Simulation summary

Al2AsN (Cm), +1% biaxial strain in the (010) plane, other dimensions held | optB88-vdW | mean density of states in a window of roughly ±0.2 eV centred on EF: 0.043 states/eV per atom
Mo3RuPt2Si3 (P3m1, no. 156) | DFT-PBE | mean density of states in a window of roughly ±0.2 eV centred on EF: 0.389 states/eV per atom
MoPt (P-6m2) | DFT-PBEsol | mean density of states in a window of roughly ±0.2 eV centred on EF: 0.757 states/eV per atom | ⟨vF⟩: 5.664 10⁵ m/s
Nb5CN4 (R-3m, no. 166), external pressure of 6 GPa | DFT-PBEsol | mean density of states in a window of roughly ±0.2 eV centred on EF: 0.422 states/eV per atom
Sn2TiSe3Te3 (P3m1, no. 156) | optB88-vdW | mean density of states in a window of roughly ±0.2 eV centred on EF: 0.417 states/eV per atom
Cu2PdSn (P21/m, no. 11), under biaxial strain of -0.5% in the (001) plane | TPSS | mean density of states in a window of roughly ±0.2 eV centred on EF: 0.357 states/eV per atom
CSi3 (Cmcm, no. 63) | DFT-PBEsol | mean density of states in a window of roughly ±0.2 eV centred on EF: 0.203 states/eV per atom | Voigt–Reuss–Hill shear modulus: 56.28 GPa | polycrystalline Young's modulus (Hill): 146.2 GPa | ν_VRH: 0.299 | calculated Vickers hardness (empirical relation): 8.498 GPa | vL (polycrystal): 8.487 km/s
TaMnB2 (Amm2, no. 38), under biaxial strain of +1.5% in the (010) plane | DFT-r2SCAN | mean density of states in a window of roughly ±0.2 eV centred on EF: 0.265 states/eV per atom | ⟨vF⟩: 4.114 10⁵ m/s | spin polarization near the Fermi level: 20.33 % | maximum local spin moment: 2.429 μ_B
InBi (Immm, no. 71) | AM05 | mean density of states in a window of roughly ±0.2 eV centred on EF: 0.442 states/eV per atom | ⟨vF⟩: 11.54 10⁵ m/s
SrLaFe2O6 (P4/mmm), +2% uniaxial strain along [001] | optB88-vdW | mean density of states in a window of roughly ±0.2 eV centred on EF: 0.305 states/eV per atom | spin polarization near the Fermi level: -47.09 % | maximum local spin moment: 2.704 μ_B
LiAg2Al2 (P4/nmm) | PBE+D3(BJ) (remark: doubtful) | mean density of states in a window of roughly ±0.2 eV centred on EF: 0.403 states/eV per atom
MoReS4, two-dimensional crystal, in-plane uniaxial ε = +1%, ⊥ shortest lattice translation | MS2 | mean density of states in a window of roughly ±0.2 eV centred on EF: 0.546 states/eV per atom
HfCoNi2Si4 (Pm, no. 6), +1% strain applied along the [100] axis | WC | mean density of states in a window of roughly ±0.2 eV centred on EF: 0.436 states/eV per atom
Fe2Pt2Ni (I4mm, no. 107), lattice fixed to that of Fe2Co2Ni | vdW-DF-cx | mean density of states in a window of roughly ±0.2 eV centred on EF: 1.052 states/eV per atom | spin polarization near the Fermi level: 2.98 % | maximum local spin moment: 2.009 μ_B
cubic BaNbO3 | TPSS | mean density of states in a window of roughly ±0.2 eV centred on EF: 0.241 states/eV per atom
VNbSe4, sheet, on the lattice of VNbS4 | DFT-PBEsol | mean density of states in a window of roughly ±0.2 eV centred on EF: 1.046 states/eV per atom